Simulation summary

cubic Cs<sub>2</sub>RbCrF<sub>6</sub> [Fm-3m, #225]; r²SCAN; calculated band gap: 3.71 eV
cubic PtSe [Fm-3m, #225]; PBEsol; calculated band gap: 0.00 eV